First-principles data

Calculations on BaGa3SbO5 in P-1 with r²SCAN yield a cell volume per atom of 15.9 Å^3/atom.